Computed values

Compound  Space group  System  Theory  Remark  Highest zone-center phonon [cm⁻¹]
Ba2BiNbO6  R-3, #148  ε_biax = +2% in the (0001) plane  r2SCAN  without LO-TO splitting  728